Computed values

GGA-PBEsol run on Os (P63/mmc) finished: a = 2.7287 Å, c lattice constant = 4.3083 Å [expt.: a = 2.735, c = 4.319 Å (hcp, 293 K)]
r2SCAN+rVV10 run on hydroxylated α-Al2O3(0001) with 15.3 × 10¹⁴ bridging OH cm⁻², after replacing 15.3 × 10¹⁴ OH cm⁻² by F, reaction OH(surface) + HF(g) → F(surface) + H2O(g), 1.37 nm² cell (remark: not checked against measurements) finished: mean ΔE_rxn from zero up to this coverage = -0.47 eV, mean energy of reaction for raising the coverage from 10.2 per nm² to this value = -0.30 eV
DD-PBE0 on HSE06 geometries run on Si (silicon), nearest-neighbor Fe_i–Zn_Si pair, charge 0, spin 2, about Cs symmetry, nucleus: Si with 3 Si at 2.35 to 2.39 Å, 1 Zn at 2.47 Å and 1 Fe at 2.56 Å, 2.56 Å from the atom with the most spin, mean of 2 alike finished: net unpaired spin inside the atomic Voronoi polyhedron = 0.125 electrons
HSE run on wz-Al0.75Sc0.25N with a cation-site Gd concentration of 8.33%, stress-free, one quasi-random Al32Sc12Gd4N48 cell, single domain (remark: not checked against measurements) finished: elastic stiffness C11 = 291 GPa, elastic stiffness C12 = 145 GPa, elastic stiffness C13 = 126 GPa, elastic stiffness C33 = 226 GPa, elastic stiffness C44 = 95 GPa
rev-vdW-DF2 run on C atom adsorbed on the Hf/N-terminated (100) surface of HfN (remark: this method missed its lab check; the program warned about an electronic state) finished: E_f (vs. CH4(g), H2(g)) = 2.64 eV
harmonic transition-state theory on RPBE//rev-vdW-DF2 run on CH3* → CH2* + H* on the Mo/N-terminated β-Mo2N(001) surface finished: log10 of the forward rate constant in s⁻¹ at 200 °C = 6.2, log10 of the forward rate constant in s⁻¹ at 300 °C = 7.4, log10 of the forward rate constant in s⁻¹ at 400 °C = 8.3, base-10 logarithm of the per-site reverse rate constant in s⁻¹ at 300 °C and unit coverages = 5.8
HSE06 on r2SCAN geometries run on ZnO (P63mc) with Ga on 2.08% of the Zn sites (8.8×10²⁰ cm⁻³), periodic array of neutral dopants, at the undoped r2SCAN lattice, no spin-orbit coupling (remark: this method missed its lab check) finished: m_opt,∥c (undoped host, RBA, matched electron concentration) = 0.408 m_e, m_opt,⊥c (undoped host, RBA, matched electron concentration) = 0.425 m_e
DD-PBE0 on HSE06 geometries run on monoclinic HfO2 (P21/c), C on O's site next to interstitial F, charge 0, spin 1/2, on the O site with 3 Hf at a mean 2.08 Å, about C1 symmetry, nucleus: F with 3 Hf at 2.17 to 2.45 Å and 1 O at 2.48 Å, part of the defect, 2.53 Å from the atom with the most spin (remark: a lower, rearranged state exists) finished: isotropic part of the fluorine-19 hyperfine coupling = 151 MHz, axial component b of the fluorine-19 hyperfine interaction (A∥ = a_iso + 2b) = 35.3 MHz, net unpaired spin inside the atomic Voronoi polyhedron = 0.028 electrons
r2SCAN-D4//ωB97X-D3(BJ) run on gaseous MoF2⁻, sextet, anion of: molybdenum difluoride (remark: a ground state's spin is unsure) finished: electronic spin-state splitting E_quartet − E_sextet = 0.54 eV
DD-RSH-CAM run on alpha-silicon nitride, Ir_Si center, on the 6c site with 4 N neighbours at a mean 1.74 Å finished: nearest-neighbor Ir-N distance (charge state -4) = 2.02 Å, Ir off-site displacement, q = -4 = 0.71 Å, nearest-neighbor Ir-N distance (charge state -5) = 2.00 Å, Ir off-site displacement, q = -5 = 0.89 Å
GGA-PBEsol run on Al substituting for Ni at the metastable form of the coincidence interface of NiAl(110) with N-terminated wurtzite AlN(000-1), one antisite atom per 0.93 nm², matched at 8:11 surface cells, rotated by 12.4°, AlN strained by 3.7% and -2.7% (remark: not checked against measurements; an idealized interface, with no sites tried inside the AlN; the clean interface may be only metastable) finished: minimum segregation energy over all sites, relative to a substitutional site in bulk NiAl (negative if bound) = -2.60 eV
HSE06 on r2SCAN geometries run on amorphous In-Ga oxide (In:Ga = 3:1), Ga atom (neighbours O at 1.81, 1.82, 1.83 and 1.93 Å; nearest metal Ga at 3.05 Å; 2.53 Å from the defect) at interstitial H (charge +1; as a hydroxyl; nearest metals Ga at 2.5 Å, In at 2.7 Å, Ga at 2.9 Å, Ga at 3.2 Å and In at 3.2 Å) (remark: such values missed their lab check; a learned potential made the glass; the sign means little, as η is near 1) finished: ⁷¹Ga quadrupole coupling constant (C_Q) = -14.9 MHz, electric field gradient asymmetry parameter = 0.94
one-shot HSE06 on r2SCAN+rVV10 orbitals and geometries run on freestanding (110)-oriented tetragonal ZrO2 (P42/nmc) thin film with a thickness of 6 cation layers, indexed on a 3.6 × 3.6 × 5.2 Å cell, with 3 H2O taken up on each face per 26 Å² cell (remark: not checked against measurements; some molecules are loosely bound and turn easily; sensitive to the arrangement of H; the k-mesh can miss a band edge) finished: VBM depth below the mean vacuum level of the two faces = 6.82 eV, electron affinity averaged over both surfaces = 0.94 eV, theoretical energy band gap (counting any surface states) = 5.9 eV
LAK on r2SCAN geometries run on amorphous multicomponent oxide with In, Ga and Zn cations in a mole ratio of 1:3:6, Zn atom (bonded to 4 O; 3.12 Å from the defect) at interstitial H (charge -1; as a hydroxyl; nearest metals Ga at 2.3 Å, Zn at 2.4 Å, Zn at 2.5 Å, Zn at 2.6 Å and Zn at 2.6 Å) (remark: such values missed their lab check; a learned potential made the glass; metals trap two of the electrons, and in HSE06 such forms are almost never as stable as charge +1; includes a lasting rearrangement of the glass) finished: nuclear quadrupole coupling constant C_Q of ⁶⁷Zn = 18.8 MHz
RPBE//rev-vdW-DF2 run on surface reaction Al(N(CH3)2)3Br(ads) → Al(N(CH3)2)3(ads) + Br(ads) on Al3Sc(111) with mixed Al/Sc termination (remark: this method puts whole depositions too far uphill) finished: surface reaction energy ΔE, each adsorbate in its own cell = -0.44 eV
r2SCAN+rVV10//rev-vdW-DF2 run on reaction (Cp)* → cyclo[CCHCHCHCH]* + H* on Al/Ni-terminated NiAl(110) precovered with 12.8 Al per nm², 0.94 nm² cell (remark: the same calculation in rev-vdW-DF2 missed its lab check on clean surfaces' barriers) finished: reverse barrier referenced to the products adsorbed separately = 1.27 eV, change in apparent activation energy relative to the clean surface, both measured from the gas phase = 0.62 eV
r2SCAN+rVV10//rev-vdW-DF2 run on N2 on Co(0001) (remark: the same calculation in rev-vdW-DF2 missed its lab check on binding energies) finished: harmonic free energy of adsorption at 10 Pa and 200 °C = 0.50 eV, harmonic free energy of adsorption at 10 Pa and 300 °C = 0.72 eV, harmonic free energy of adsorption at 10 Pa and 400 °C = 0.94 eV
ωB97M-V//r2SCAN+rVV10 run on amorphous SiO2 with 4.1 OH per 100 Å² of surface, reaction [C2H3O2]* + Hf(OiPr)4 → OiPr* + [C2H3O2]Hf(OiPr)3 (Hf(OiPr)4 = tetraisopropoxohafnium) at a full inhibitor layer of acetic acid (bound by AcOH + OH* → C2H3O2* + H2O; 3.4 per nm²), less one molecule per cell,, 1.45 nm² cell (remark: not checked against measurements; one patch of a glass that a learned potential made; the slab has a lower form) finished: energy change of reaction from isolated reactants to adsorbed products = -1.80 eV, net reaction energy with reactants and products at infinite separation = -0.31 eV
binary-encounter-Bethe (BEB) theory on Hartree-Fock orbitals with an ωB97M-V threshold run on gaseous PtO3, name: platinum trioxide (remark: not checked against measurements; its ionization threshold is unsure; Hartree-Fock's electronic state may differ from DFT's) finished: maximum total EI cross section = 7.88 Å², electron ionization (EI) cross-section peak energy = 102 eV
RPBE run on the asymmetric 46.4° grain boundary (12 -11 5)/(16 -3 -5) (Σ29) in fcc Ir (remark: not checked against measurements) finished: grain boundary energy = 1.74 J/m2
transition-state theory on optB88-vdW//r2SCAN+rVV10 run on amorphous TiO2 with 4.1 OH per 100 Å² of surface, reaction O-H* + Ru(tmm)(CO)3 → O-Ru(CO)3(tmm·H)* (Ru(tmm)(CO)3 = tricarbonyl(trimethylenemethane)ruthenium) at a full inhibitor layer of 3-hexyne (bound by hexyne + H* → C6H11*; 2.7 per nm²), 1.46 nm² cell, gas at 10 Pa (remark: not checked against measurements; one patch of a glass that a learned potential made; the product can fall back, so it assumes a further step that takes 1 s; with estimated vibrations) finished: log10(net TOF / s⁻¹) at 150 °C, without competing reactions = -18.6, log10(net TOF / s⁻¹) at 250 °C, without competing reactions = -17.7, log10(net TOF / s⁻¹) at 350 °C, without competing reactions = -17.1
r2SCAN+rVV10 on rev-vdW-DF2 geometries run on bare Mo(110), ordered monolayer of the alkyne C14H26 (R-C≡CH → RCC* + ½ H2, R = dodecyl), 3.58 molecules per nm², 1 per cell (remark: not checked against measurements) finished: grafting energy per molecule from the vapour onto the ungrafted surface (favourable when negative) = -4.65 eV, substrate work function before coating = 4.76 eV
r2SCAN + SOC + Boltzmann transport with a constant mean free path run on NbPSe (Immm), r2SCAN structure, axes a < b < c (remark: the same calculation in r2SCAN missed its lab check; so anisotropic that a polycrystal's value can lie far from the mean) finished: Hall carrier density at 295 K from the absolute value of the average Hall coefficient = 1.48 ×10²² cm⁻³, μ_H/λ at 295 K (mean free path λ in nm) = 1.74 cm²/(V s)
r2SCAN on r2SCAN+rVV10 geometries run on unsupported (100) nanosheet of 7 cation layers taken from cubic rock-salt MgO (Fm-3m), 3×3 cell, bare, doped with 1 Ca for Mg per 79 Å² cell, dopants in the outermost cation layer (remark: not checked against measurements) finished: solution energy (taking up rock-salt CaO and giving off rock-salt MgO) = 0.036 eV per Ca, E_vac offset change vs. undoped film (dopant-side face − far face) = -0.40 eV
r2SCAN+rVV10 run on polar orthorhombic (Pca21) HfO2 with Be on 9.38% of the cation sites and compensating vacancies on 4.69% of the O sites, stress-free, one quasi-random Hf29Be3O61 cell (remark: the polar phase is strongly distorted; a more distorted form of the stress-free polar phase is lower) finished: effective coordination number of beryllium = 3.6, mean bond length around Be = 1.643 Å, effective coordination number of hafnium = 6.4, mean bond length around Hf = 2.116 Å, effective coordination number of oxygen = 3.0, mean bond length around O = 2.049 Å
PBEsol on r2SCAN+rVV10 geometries run on rutile TiO2 with 2 Y for Ti and 2 F for O in 8 formula units, lowest arrangement found, stress-free, space group P1, the ideal rutile cell's axes a ≤ b (remark: this method missed its lab check; the rutile cell is partly reconstructed) finished: high-frequency dielectric constant along a = 4.93, bb component of the electronic dielectric tensor = 5.11, high-frequency dielectric constant along c = 5.90
r2SCAN+rVV10 run on shorted FeCAP made of (111)-oriented Pca21 Hf0.5Zr0.5O2 and Ru(0001) electrodes, 6 cation planes thick, ordered alloy, hcp Ru strained to fit the film, abrupt single-domain model, polarization counted from cubic fluorite, with 1/2 N added for each outermost cation at its top interface, polarized away from the top interface, at the interface that the polarization points toward (remark: not checked against measurements) finished: d(outermost film cations–first electrode plane) = 2.82 Å, buckling Δz of the first electrode plane = 0.15 Å, Bader charge per unit area of the electrode half nearer the interface = -0.65 e/nm², average net Bader charge of the outermost O in the film = -1.27 e, maximum protrusion of film oxygen beyond the film's outermost cations = 0.80 Å
transition-state theory on rev-vdW-DF2//r2SCAN+rVV10 run on bare Ru(0001), reaction Hf(NMe2)4 → Hf(NMe2)3* + NMe2* (Hf(NMe2)4 = tetrakis(dimethylamido)hafnium) at a full inhibitor layer of butylamine (bound by BuNH2 → C4H10N* + ½ H2; 2.5 per nm²), 1.57 nm² cell, gas at 10 Pa (remark: not checked against measurements; from a constrained structure, not a true saddle; the inhibitors move aside, over an unknown barrier; with estimated vibrations) finished: common logarithm of the forward reaction rate coefficient (per second, from the adsorbed state) at 250 °C = -17.1
binary-encounter-Bethe (BEB) theory on Hartree-Fock orbitals with an ωB97M-V threshold run on gaseous Ir(NH2), name: amidoiridium (remark: not checked against measurements; its ionization threshold is unsure; Hartree-Fock's electronic state may differ from DFT's) finished: maximum total EI cross section = 9.20 Å², electron ionization (EI) cross-section peak energy = 71 eV
GGA-PBEsol run on fluorite-type nickel disilicide, Sn_Si center (remark: not checked against measurements) finished: ΔE^f (hydrostatic, ΔV/V_0 = -1.5%) = 165 meV, ΔE^f (hydrostatic, ΔV/V_0 = +1.5%) = -159 meV, formation energy shift under -2% in-plane biaxial strain on (001) = 140 meV, formation energy shift under +2% in-plane biaxial strain on (001) = -104 meV, ΔE_f at -1% strain under uniaxial stress along [100] = 19 meV, ΔE_f at +1% strain under uniaxial stress along [100] = -17 meV
r2SCAN-D4//ωB97X-D3(BJ) run on dissociative electron capture by gaseous CCl3I to give CCl2I + Cl⁻ (remark: not checked against measurements) finished: thermochemical reaction threshold ΔE(0 K) = -0.90 eV
ωB97X-D3(BJ) run on gaseous AgF2, name: silver difluoride finished: Ag–F distance (center to ligand) = 1.906 Å, F-Ag-F bond angle = 180 °